First-principles data

free-standing (101) slab of polar orthorhombic (Pca21) ZrO2 with 12 cation layers, c-axis polarization, per 37 Å² cell: 1 extra F⁻ on the positive side, 1 F in place of O on the negative side
functional: r2SCAN+rVV10
remark: not checked against measurements
film-center polar displacement along the bulk polar direction divided by the bulk polar displacement: 106 %
absolute in-plane polar displacement of the cations with respect to the anions at mid-film: 0.209 Å
out-of-plane cation displacement relative to the anions at the slab centre (towards the positive face): 0.225 Å

free-standing (011) slab of polar orthorhombic (Pca21) HfO2 with 8 cation layers, P along [001], double-sided H2O adsorption (4 per face) with 1 H⁺ removed at P+ and re-adsorbed at P−, all per 37 Å² cell
functional: r2SCAN+rVV10
remark: not checked against measurements
film-center polar displacement along the bulk polar direction divided by the bulk polar displacement: 106 %
absolute in-plane polar displacement of the cations with respect to the anions at mid-film: 0.209 Å
out-of-plane cation displacement relative to the anions at the slab centre (towards the positive face): 0.222 Å

free-standing (101) slab of polar orthorhombic (Pca21) Hf0.5Zr0.5O2 with 8 cation layers, +3% in-plane biaxial strain, no adsorbates, polar axis along [001], Hf and Zr on alternating planes
functional: r2SCAN+rVV10
remark: not checked against measurements; it may have no barrier to the lower form; only metastable
film-center polar displacement along the bulk polar direction divided by the bulk polar displacement: 51 %
absolute in-plane polar displacement of the cations with respect to the anions at mid-film: 0.121 Å
out-of-plane cation displacement relative to the anions at the slab centre (towards the positive face): 0.052 Å